Simulation summary

| crystal | symmetry | case | theory | remark | result |
|---|---|---|---|---|---|
| MoSeTe | R3m | - | r2SCAN meta-GGA | - | effective mass of electrons 0.53 m0 |
| trigonal HfZr | P-3m1, no. 164 | - | DFT (PBEsol) | - | electronic DOS in a window of about ±0.2 eV centered on the Fermi energy 0.913 states/eV per atom; average band velocity magnitude at E_F 3.247 10⁵ m/s |
| Pd3Te | Fm-3m | - | PET-OMat-S (machine-learned potential) | - | average volume per atom 17.2 Å³/atom |
| vacancy-ordered double perovskite rubidium hexachlorostannate | - | - | WC | doubtful | hole effective mass (harmonic mean over directions) 1.474 m0 |
| rhombohedral FeIr₃Sn₄ | R3, no. 146 | +0.8% biaxial strain in the (0001) plane | DFT (PBEsol) | not the ground state | cell parameter a 7.326 Å; lattice parameter c 8.756 Å; ρ 13.55 g/cm³; ⟨d_NN⟩ 2.663 Å; minimum distance from Ir to its nearest neighbors 2.665 Å; largest Ir–ligand distance in the first coordination shell 3.262 Å |
| rhombohedral MgCd₄S₅ | R3m, no. 160 | - | MACE-MPA-0 (machine-learned potential) | - | isotropic shear modulus μ (Hill approximation) 14.82 GPa; isotropic Young's modulus in the Voigt–Reuss–Hill (VRH) scheme 40.56 GPa; c11 73.05 GPa; c12 46.23 GPa; c13 35.03 GPa; c33 85.10 GPa |
| rhombohedral MgAl | R-3m, no. 166 | - | DFT (PBEsol) | - | average volume per atom 19.2 Å³/atom |
| La2FeAlO6 | P4/mmm | - | r2SCAN meta-GGA | doubtful | maximum atom-resolved spin moment 2.339 μ_B |
| Fe3CoPd8 | P2/m | - | EAM (force field) | - | isotropic shear modulus μ (Hill approximation) 59.19 GPa; isotropic Young's modulus in the Voigt–Reuss–Hill (VRH) scheme 161.3 GPa |
| tetragonal Fe₅Co₄Ni | P4/mmm, no. 123 | - | DFT (PBEsol) | doubtful | ΔE_f 0.00 eV per atom |
| 1T-SnSSe | - | +2.4% uniaxial strain along [11-20] | PBE+D3(BJ) | - | cell parameter a 3.762 Å; lattice parameter c 5.850 Å; ρ 5.244 g/cm³; ⟨d_NN⟩ 2.629 Å; minimum distance from Se to its nearest neighbors 2.690 Å; largest Se–ligand distance in the first coordination shell 2.718 Å |
| tetragonal SrRuNO₂ | P4/mmm, no. 123 | - | DFT (PBE) | - | ρ 6.260 g/cm³; ⟨d_NN⟩ 2.119 Å; cell parameter a 4.074 Å; lattice parameter c 3.751 Å; mean bond length between the Ru site and its 6 nearest neighbours 1.983 Å |